Compound	Space group	System	Theory	Remark	Result
MnRe3Au4Ga8	Fmm2	-	PBEsol	-	magnetic moment per atom 0.21 μB per atom
tetragonal CuNiAl4Ru4	P4/m	-	optB88-vdW	doubtful: it includes the strain energy of another functional's geometry	heat of formation -0.43 eV per atom
orthorhombic Y6Rh5Pd	Cmmm	-	PBEsol	-	DOS near EF (about ±0.4 eV) 0.496 states/eV per atom
hexagonal HfNbN2	P-6m2	bismuth incorporated on the niobium sublattice (site 1 of 2), substitution level 1/12	PET-OMat-S (machine-learned potential)	-	substitutional energy 5.81 eV
tetragonal PdCuAsO	P4/nmm	neutral arsenic-on-copper antisite defect, cell size N_atoms = 32	r²SCAN	-	DOS near EF (about ±0.4 eV) 0.560 states/eV per atom
rhombohedral Ga7AlP2Sb6	R3m	-	r2SCAN+D3(BJ)-ATM+SOC	doubtful: it includes the strain energy of another functional's geometry	heat of formation -0.24 eV per atom
RuIr3Co	-	film with its surfaces parallel to the (001) planes, thickness ≈ 10 Å, indices referred to the ordered cell, Ni substituted for the outermost Ir	HSEsol	-	DOS near EF (about ±0.2 eV) 0.469 states/eV per atom; spin polarization near the Fermi level -4.44 %; max. atomic spin moment ms 2.286 μ_B
orthorhombic Ag2HgGeS2Se2	Fmm2	-	HSE06	-	heat of formation -0.30 eV per atom
monoclinic In5Ga3Se8	Pm	neutral selenium vacancy (site 8 of 8), 32 atoms per supercell, pure elements as reference	LDA	doubtful: it includes the strain energy of another functional's geometry	defect formation enthalpy ΔHf 2.24 eV
tetragonal Ge2C	I4_1/amd	-	HISS	-	DOS near EF (about ±0.2 eV) 0.040 states/eV per atom
hexagonal HfTiAsP	P6_3mc	selenium incorporated on the phosphorus sublattice, substitution level 1/8	PBEsol	-	substitutional energy 0.66 eV
tetragonal AuGa2	I4/mmm	at a (001) biaxial strain of -1%	SCAN+rVV10	-	DOS near EF (about ±0.4 eV) 0.269 states/eV per atom